Holes in Mg₂AuAlSe₄ [I4̄2m, no. 121] was studied in HSE06 + SOC, where its thermoelectric power at room temperature and a carrier density of 1e+18 cm⁻³ equals 731 μV/K, its thermoelectric power at room temperature and a carrier density of 1e+19 cm⁻³ equals 533 μV/K, its thermoelectric power at room temperature and a carrier density of 1e+20 cm⁻³ equals 337 μV/K and its thermoelectric power at room temperature and a carrier density of 1e+21 cm⁻³ equals 151 μV/K.